Simulation summary

rhombohedral Ag<sub>6</sub>Ga<sub>3</sub>Al<sub>2</sub> in No. 166 | r²SCAN | Al 3p orbital occupancy per atom: 2.4 | centroid of the occupied Al 3p PDOS (E<sub>F</sub> = 0): -4.03 eV
monoclinic La<sub>2</sub>PdS<sub>3</sub> in No. 15 | r2SCAN+rVV10 | La 5d orbital occupancy per atom: 1.8 | La 4f orbital occupancy per atom: 0.2 | occupied La 4f band center relative to the valence band maximum: -1.88 eV | Pd 4d orbital occupancy per atom: 9.2 | occupied Pd 4d band center relative to the valence band maximum: -1.73 eV | S 3p orbital occupancy per atom: 4.7
orthorhombic La<sub>2</sub>PdPtSi<sub>4</sub> in No. 38 | r²SCAN | Pt 5d orbital occupancy per atom: 8.9 | centroid of the occupied Pt 5d PDOS (E<sub>F</sub> = 0): -4.50 eV | Si 3p orbital occupancy per atom: 2.8 | centroid of the occupied Si 3p PDOS (E<sub>F</sub> = 0): -3.39 eV
ThPuP2 in R-3m | r²SCAN | P 3p orbital occupancy per atom: 3.6 | centroid of the occupied P 3p PDOS (E<sub>F</sub> = 0): -2.88 eV
tetragonal CeUZn<sub>2</sub>Sb<sub>2</sub>O<sub>2</sub> in No. 99 | r²SCAN | U 5f orbital occupancy per atom: 3.1 | centroid of the occupied U 5f PDOS (E<sub>F</sub> = 0): -0.69 eV | Zn 3d orbital occupancy per atom: 10 | centroid of the occupied Zn 3d PDOS (E<sub>F</sub> = 0): -8.41 eV | Sb 5s orbital occupancy per atom: 1.7 | centroid of the occupied Sb 5s PDOS (E<sub>F</sub> = 0): -10.20 eV
RaCo2(PO4)2·H2O in C2 | r2SCAN+U | O 2p orbital occupancy per atom: 5.1 | occupied O 2p band center relative to the valence band maximum: -3.44 eV
tetragonal VFePd<sub>14</sub> in No. 123 | r²SCAN | V 3d orbital occupancy per atom: 3.6 | centroid of the occupied V 3d PDOS (E<sub>F</sub> = 0): -2.13 eV | Fe 3d orbital occupancy per atom: 6.3 | centroid of the occupied Fe 3d PDOS (E<sub>F</sub> = 0): -4.14 eV | Pd 4d orbital occupancy per atom: 9.3 | centroid of the occupied Pd 4d PDOS (E<sub>F</sub> = 0): -2.73 eV
cubic Gd<sub>3</sub>AlO in No. 221 | r²SCAN | Gd 5d orbital occupancy per atom: 2.1 | centroid of the occupied Gd 5d PDOS (E<sub>F</sub> = 0): -2.15 eV | Gd 4f orbital occupancy per atom: 7.0 | centroid of the occupied Gd 4f PDOS (E<sub>F</sub> = 0): -5.62 eV | Al 3p orbital occupancy per atom: 2.3 | centroid of the occupied Al 3p PDOS (E<sub>F</sub> = 0): -1.81 eV